Computed values

rhombohedral Ga1 O3 Sc1 in R3c
functional: DFT-r2SCAN
remark: doubtful: it includes the strain energy of another functional's geometry
energy of mixing from Sc2O3 and Ga2O3 in the R-3c structure: 29.91 meV/atom